First-principles data

Q: What does r²SCAN+SOC give for the (10-10) surface of HfNiGa (P-62m) (17.6 Å film)?
A: The density of states within about 0.2 eV of the Fermi level is 0.443 states/eV per atom.

Task: estimate the HSE06+D3(BJ) result for a two-dimensional structure of Zr3S2Se4 (#12) (2L).
Answer: calculated band gap 1.24 eV

Q: What does DFT-PBEsol give for substitutional Na on the Ga site (NaGa) in chalcopyrite copper gallium sulfide (substituted fraction x = 1/8)?
A: The substitution energy is 1.18 eV.

Q: What does sX-LDA give for TiSiC2 (#160)?
A: The calculated smallest direct gap is 1.599 eV.

Q: What does r²SCAN+D3(BJ)-ATM give for the (100) facet of MgHg4STe4 (#119) (thickness t = 4.5 Å)?
A: The ionization energy is 5.41 eV.

Task: estimate the MACE-MPA-0 (machine-learned potential) result for Hf2O (#58).
Answer: shear modulus (Hill average) 85.84 GPa, Young's modulus (Hill average) 226.2 GPa, Poisson's ratio (Hill average) 0.318, longitudinal speed of sound in a polycrystal 4.867 km/s, transverse speed of sound in a polycrystal 2.516 km/s and elastic Debye temperature 338.4 K

Q: What does GW (G0W0@PBEsol) give for calcium pyrotantalate (#12)?
A: The calculated widest gap near the Fermi level is 6.292 eV and the calculated gap between filled and empty levels is 6.292 eV.

Q: What does DFT-HSE06 give for the (100) facet of YAgSe2 (#113) (thickness t = 6.6 Å)?
A: The mean distance to the nearest neighbour is 2.566 Å, the distance between the film's outermost nuclei is 6.459 Å and the shortest distance between two atoms is 2.484 Å.

Task: estimate the r²SCAN+SOC result for a neutral Hg vacancy (next to 2 S and 2 Se) in Hg2Zn5S6Se (P1) (28-atom cell).
Answer: calculated widest gap near the Fermi level 1.306 eV and calculated gap between filled and empty levels 1.306 eV

Task: estimate the DFT-PBEsol result for Ni substituting for In in CuAu-ordered CuInS2 (P-4m2) (1 in 8) (remark: doubtful: the moment doesn't fit the electron count, so bands are partly filled on this k-mesh).
Answer: net spin moment of the cell 1.889 μB and largest spin moment on one atom 0.938 μB

Q: What does DFT-r2SCAN give for substitutional As on the C site (AsC) in CsAgC2 (#131) (substituted fraction x = 1/16)?
A: The mean distance from the doped site to its nearest neighbour is 1.734 Å and the change in volume per atom is 0.085 %.

Q: What does DFT-r2SCAN give for the (100) facet of α-sodium monouranate (thickness t = 11.4 Å)?
A: The ionization energy is 5.97 eV.

Q: What does OFR2 give for a neutral Ca vacancy defect (VCa) (16-fold site) in Ca3Pt7Al2 (#12) (cell size N_atoms = 36) (remark: doubtful: a label or description may not fit the structure that was computed)?
A: The density of states within about 0.4 eV of the Fermi level is 0.448 states/eV per atom.

Q: What does PET-MAD-S 1.6 (machine-learned potential) give for NbMo3W2CN5 (Pm)?
A: The bulk modulus is 283 GPa.

Q: What does DFT-HSE06 give for a neutral Ir vacancy defect (VIr) (site 4 of 5) in RuIr (#8) (cell size N_atoms = 30)?
A: The density of states within about 0.4 eV of the Fermi level is 0.749 states/eV per atom.

Q: What does HISS give for the (001) facet of orthorhombic lanthanum yttrium oxide (#62) (thickness t = 5.8 Å)?
A: The ionization energy is 6.62 eV.

Task: estimate the DFT-HSE06 result for the (001) facet of InGaTe3 (#14) (thickness t = 11.0 Å).
Answer: electron affinity 4.07 eV

Q: What does DFT-HSE06 give for the (001) facet of LiCaAs (#62) (thickness t = 3.9 Å)?
A: The calculated band gap is 1.44 eV.

Q: What does DFT-r2SCAN give for substitutional Ge on the Si site (GeSi) (4-fold site) in La2Au4GaSi3 (#115) (substituted fraction x = 1/12)?
A: The lattice constant a is 4.387 Å, the lattice constant c is 10.39 Å, the mean distance from the doped site to its 4 nearest neighbours is 2.655 Å and the change in volume per atom is 0.397 %.

Q: What does DFT-r2SCAN give for the (001) surface of Nb11W (Immm) (9.8 Å film)?
A: The density of states within about 0.2 eV of the Fermi level is 1.093 states/eV per atom.

Q: What does MS0 give for MgAg2SiS4 (#121) (remark: doubtful: it includes the strain energy of another functional's geometry)?
A: The formation energy is -0.69 eV per atom.

Q: What does MS-PBEl give for the (10-10) facet of CsNiI3 (#194) (thickness t = 20.5 Å) (remark: not the ground state; doubtful: it includes the strain energy of another functional's geometry)?
A: The surface energy is 0.05 J/m².

Q: What does MACE-MPA-0 (machine-learned potential) give for a neutral Zn-on-Mg antisite defect (ZnMg) (site 2 of 2) in MgZnO2 (#65) (24-atom supercell, referenced to the pure elements)?
A: The formation energy is 2.87 eV.

Q: What does DFT-PBEsol give for a neutral Fe vacancy defect (VFe) (next to 8 Fe) in Fe7Al2 (#164) (cell size N_atoms = 36)?
A: The density of states within about 0.4 eV of the Fermi level is 0.833 states/eV per atom, the spin polarisation near the Fermi level is -13.97 %, the net spin moment of the cell is 56.06 μB and the largest spin moment on one atom is 2.409 μB.

Q: What does AM05 give for substitutional Ni on the Al site (NiAl) in MoRu3Al2 (#123) (substituted fraction x = 1/8) (remark: doubtful: it includes the strain energy of another functional's geometry)?
A: The substitution energy is 2.21 eV.

Task: estimate the DFT-r2SCAN result for the (001) facet of MgCuP (#129) (thickness t = 12.2 Å).
Answer: ionization energy 2.99 eV

Q: What does DFT-r2SCAN give for K substituting for Ra in Ra2ZrSnO6 (Fm-3m) (1 in 8)?
A: The largest spin moment on one atom is 0.046 μB.

Q: What does PBEsol+D3(BJ) give for the (010) surface of CaLaAgTe3 (P21/m) (10.8 Å film)?
A: The ionization energy is 4.74 eV.

Task: estimate the DFT-HSE06 result for the (100) facet of ZrFeNiSi2 (#119) (thickness t = 7.4 Å).
Answer: work function 4.26 eV

Q: What does DFT-HSE06 give for NbW2Ta (#71)?
A: The density of states within about 0.4 eV of the Fermi level is 0.641 states/eV per atom.

Q: What does DFT (LDA) give for substitutional Ga on the Ge site (GaGe) in MnGe2 (#140) (substituted fraction x = 1/16)?
A: The density of states within about 0.4 eV of the Fermi level is 0.758 states/eV per atom, the spin polarisation near the Fermi level is 12.76 %, the net spin moment of the cell is 9.764 μB and the largest spin moment on one atom is 1.349 μB.

Task: estimate the PET-OMat-S (machine-learned potential) result for KBr2 (#12).
Answer: volume 43.1 Å³ per atom